* monoclinic ZrO2 [P21/c], C on O's site next to Mg on Zr's site, charge -1, spin 1/2, on the O site with 3 Zr at a mean 2.09 Å, about C1 symmetry, nucleus: Zr with 6 O at 2.10 to 2.29 Å and 1 C at 2.38 Å, 2.38 Å from the atom with the most spin: PBEsol on HSE06 geometries (remark: this charge is never the stable one; the isotropic part is numerically unsure by about 3 MHz; the isotropic part lacks core polarization) ⁹¹Zr isotropic hyperfine coupling constant -45.3 MHz
* HfZrO₄ [Pc, No. 7], pair made of substitutional magnesium on the hafnium site and substitutional tantalum on the hafnium site, polar orthorhombic phase, Hf and Zr in alternate (001) planes, charge 0, spin 1/2, about C1 symmetry, nucleus: Zr with 7 O at 2.02 to 2.28 Å, 2.28 Å from the atom with the most spin: HSE06 hybrid DFT (remark: the isotropic part is numerically unsure by about 3 MHz; the isotropic part lacks core polarization) ⁹¹Zr isotropic hyperfine coupling constant 9.78 MHz